Calculated properties

| Compound | Symmetry | Method | Mixing energy relative to Sr3IrC3P2N and Sr3RhC3P2N in the Pm structure [meV per atom] |
|---|---|---|---|
| RhIrSr6C6P4N2 | Pm | r2SCAN+rVV10 | -6.462 |